Computed values

compound, symmetry, case, functional, maximum host-atom displacement [angstrom]
MgCd2SnO4, Amm2, "neutral Mg interstitial, 32-atom cell", r2SCAN+D3(BJ), 0.831
Ga4Al2PAs5, "P1, no. 1", "neutral phosphorus interstitial (P_i), 24-site supercell", r²SCAN, 1.214